Calculated properties

Mo [Im-3m], cleavage through a sheet of Cr on Mo sites in the (100) plane, 2.52 Cr per nm² or 1 per 4 primitive cells of the plane, neutral cell, cut between atomic planes 1.58 Å apart by RPBE on rescaled r2SCAN geometries (remark: not checked against measurements; may be of another magnetic state) => change in the work of rigid separation from the pure host value, per chromium atom -0.77 eV, maximum traction under rigid separation (estimated at the r2SCAN peak-traction opening) 36.0 GPa, relative change in peak traction compared with the pure crystal, estimated at the r2SCAN peak opening -3.1 %